Computed values

Within SevenNet-0 (machine-learned potential), Ta₃NbV₄Al₄ in Pmm2, #25 (remark: doubtful: it relaxed to a cell whose proportions differ from the given one's by over 8%) is found to have a transverse acoustic velocity v_T in polycrystalline form of 2.427 km s⁻¹ and an elastic-constant Debye temperature T_D of 324.9 K.

Within PET-OMAD-S (machine-learned potential), Lu₂AsPO₈ in I4̄m2, #119 is found to have a transverse acoustic velocity v_T in polycrystalline form of 2.895 km s⁻¹ and an elastic-constant Debye temperature T_D of 418.5 K.

Within PBEsol, Sc₂Se₂Te in Immm, #71 is found to have a transverse acoustic velocity v_T in polycrystalline form of 2.493 km s⁻¹ and an elastic-constant Debye temperature T_D of 278.3 K.

Ti₃Ni₃In₂Ga in Amm2, #38 was studied in MACE-MPA-0 (machine-learned potential), where its transverse acoustic velocity v_T in polycrystalline form equals 2.393 km s⁻¹ and its elastic-constant Debye temperature T_D equals 321.6 K.